First-principles data

According to r2SCAN, orthorhombic LaAuOSe (space group Cmme, orthorhombic) has an electron effective mass along the a axis of 0.70 m0, an electron effective mass along [001] of 0.86 m0 and an electron effective mass along b of 1.8 m0.
According to r2SCAN, monoclinic Cu2PdF8 (space group P21/c, monoclinic) has an electron effective mass along [001] of 6.5 m0.
According to r²SCAN+rVV10, monoclinic K2InGaBr4 (space group P2/m, monoclinic) has an electron effective mass along b of 0.39 m0, an electron effective mass along [001] of 0.40 m0 and an effective electron mass along a* of 0.84 m0.
According to r²SCAN+rVV10, C12H12N2O2 (space group P21/c) has a CB effective mass m_e* at 32° from the a* direction of 1.2 m0, an electron effective mass along b of 2.0 m0 and an effective electron mass at 7° to the [101] direction of 2.0 m0.